Computed values

compound & symmetry & system & method & remark & defect formation energy [eV] \\
\hline
W$_{2}$Nb$_{2}$Ge$_{3}$Si$_{5}$ & Pmm2, #25 & Nb$_{W}^{0}$ defect (next to 6 Ge and 4 Si), 24-atom cell, from the pure elements & TM & doubtful: it includes the strain energy of another functional's geometry & -0.73 \\
NbSc$_{2}$LiN$_{4}$ & Fmm2, #42 & V$_{Li}^{0}$ defect, 32-atom cell, from the pure elements & GGA-PBEsol & - & 3.61 \\
In$_{5}$N$_{2}$As$_{2}$Sb & Cm, #8 & V$_{N}^{0}$ defect (site 1 of 2), 30-atom cell, from the pure elements & PET-MAD-S 1.6 (machine-learned potential) & - & 0.75 \\
RbKTl2Cl4 & P2/m & neutral Cl interstitial, 32-atom cell, from the pure elements & AM05 & doubtful: it includes the strain energy of another functional's geometry & 0.58 \\
Si$_{4}$C$_{3}$Ge & Pmc2$_{1}$, #26 & V$_{Ge}^{0}$ defect, 32-atom cell, from the pure elements & SevenNet-0+D3(BJ) (machine-learned potential) & - & 0.92 \\
PdPtBa$_{4}$Br$_{2}$ & P2/m, #10 & V$_{Pt}^{0}$ defect, 32-atom cell, from the pure elements & HSE06 hybrid DFT & doubtful: it includes the strain energy of another functional's geometry & 1.98 \\
hexagonal LaH$_{3}$O$_{3}$ & P6$_{3}$/m, #176 & Li$_{i}^{0}$ defect, 28-atom cell, from the pure elements & HSE06 hybrid DFT & - & 0.85 \\
Al$_{2}$Ga$_{2}$In$_{3}$As$_{7}$ & P1, #1 & V$_{In}^{0}$ defect (site 1 of 3), 28-atom cell, from the pure elements & PET-MAD-S 1.6 (machine-learned potential) & - & 3.72 \\
Ba3SrMg8 & P3m1 & neutral Sr-on-Ba antisite (next to 3 Ba, 12 Mg and 1 Sr), 36-atom cell, from the pure elements & PET-OMat-S (machine-learned potential) & - & -0.02 \\
ZnCdMg$_{2}$S$_{4}$ & P3m1, #156 & V$_{Zn}^{0}$ defect (site 2 of 2), 48-atom cell, from the pure elements & GGA-PBEsol & - & 4.30 \\
NiPS & Pca2$_{1}$, #29 & S$_{P}^{0}$ defect, 24-atom cell, from the pure elements & HSE06 hybrid DFT & doubtful: it includes the strain energy of another functional's geometry & 0.56 \\
Pt$_{3}$TaS$_{4}$Se$_{4}$ & P3m1, #156 & V$_{Se}^{0}$ defect (site 4 of 4), 36-atom cell, from the pure elements & r2SCAN+SOC & doubtful: it includes the strain energy of another functional's geometry & 1.71 \\
GeSi2 & Fmmm & neutral Ge vacancy (next to 2 Ge and 2 Si), 60-atom cell, Si-rich & AM05 & doubtful: it includes the strain energy of another functional's geometry & 2.80 \\
Ag$_{3}$Pd$_{4}$Te & I4/mmm, #139 & V$_{Te}^{0}$ defect, 32-atom cell, from the pure elements & PET-MAD-S 1.6 (machine-learned potential) & - & 2.13 \\
SnYMg$_{14}$ & P-6m2, #187 & V$_{Mg}^{0}$ defect (next to 10 Mg and 2 Sn), 32-atom cell, from the pure elements & GGA-PBEsol & doubtful & 0.85 \\
Y2GeCl2 & - & neutral Cl-on-Ge antisite in a sheet, 45-atom cell, from the pure elements & vdW-DF3-opt1 & doubtful: it includes the strain energy of another functional's geometry & -1.41 \\
WPd4 & R-3m & neutral H interstitial, 35-atom cell, from the pure elements & GGA-PBEsol & - & -0.28 \\
Ga$_{3}$Fe$_{3}$Mn$_{2}$ & Pmmm, #47 & V$_{Fe}^{0}$ defect (site 1 of 3), 32-atom cell, from the pure elements & r2SCAN+rVV10 & - & 1.51 \\
TlBa$_{2}$PCl$_{2}$ & P-6m2, #187 & Tl$_{Ba}^{0}$ defect, 24-atom cell, from the pure elements & AM05 & - & 2.12 \\
Al$_{3}$RuNb$_{8}$C$_{4}$ & Imm2, #44 & V$_{Nb}^{0}$ defect (site 2 of 4), 32-atom cell, from the pure elements & rMS-RPBEl & doubtful: it includes the strain energy of another functional's geometry & 3.81 \\
Bi$_{2}$BaF$_{12}$ & P-1, #2 & V$_{F}^{0}$ defect (site 3 of 6), 30-atom cell, from the pure elements & r2SCAN+rVV10 & - & 2.27 \\
HfOsAs & P31m & neutral Os vacancy, 27-atom cell, from the pure elements & r2SCAN meta-GGA & doubtful: it includes the strain energy of another functional's geometry & -0.11 \\
TaLuN$_{2}$O & Pmc2$_{1}$, #26 & V$_{N}^{0}$ defect (site 1 of 3), 40-atom cell, from the pure elements & r2SCAN+D3(BJ)+SOC & doubtful: it includes the strain energy of another functional's geometry & 3.88 \\
CuRhV$_{6}$ & Pm-3, #200 & C$_{i}^{0}$ defect, 32-atom cell, from the pure elements & GGA-PBEsol & - & 1.22 \\